Computed values

a free-standing (112) film of 12 cation layers cut from tetragonal (P42/nmc) ZrO2, indexed on a 3.6 × 3.6 × 5.2 Å cell, bare; r2SCAN+rVV10 (remark: the same calculation in HSE06 missed its lab check; the k-mesh can miss a band edge); ionisation potential from the bulk valence band maximum averaged over the two faces 7.08 eV
free-standing HfO2 slab (parent phase: polar orthorhombic Pca21, orientation: (001), cation layers: 6), P ∥ c, F⁻(ads) on the P+ face and substitutional F_O on the P− face, 1 of each per 26 Å² cell; r2SCAN+rVV10 (remark: not checked against measurements; the k-mesh can miss a band edge); IP of the P+ surface 6.41 eV; ionization energy of the negative polar surface 7.39 eV; electron affinity χ of the positively poled surface 2.42 eV; EA (negative polar face) 3.39 eV; calculated energy gap (counting any surface states) 4.00 eV
vacuum-separated Hf0.5Zr0.5O2 (112) slab containing 8 cation planes and constructed from the tetragonal structure (space group P42/nmc), Miller indices referred to a 3.6 × 3.6 × 5.2 Å cell, alternating Hf and Zr planes, 1 O replaced by NH per 37 Å² cell on each surface; one-shot HSE06 on r2SCAN+rVV10 orbitals and geometries (remark: not checked against measurements; it may have no barrier to the lower form; sensitive to the arrangement of H; only metastable; the k-mesh can miss a band edge); ionisation potential referenced to the higher of the two faces' vacuum levels 6.14 eV; ionization potential (IP) at the face with the lower vacuum level 5.44 eV; E_vac − E_CBM at the surface with the higher vacuum level 2.10 eV; electron affinity E_ea of the termination with the lower vacuum energy 1.40 eV; calculated energy gap (counting any surface states) 4.04 eV
free-standing fluorite (Fm-3m) CeO2(110) slab with 8 cation layers, O → 2 F substitution, 1 per 42 Å² on each side; r2SCAN+rVV10 (remark: the same calculation in HSE06 missed its lab check; the k-mesh can miss a band edge); ionisation potential from the bulk valence band maximum averaged over the two faces 7.84 eV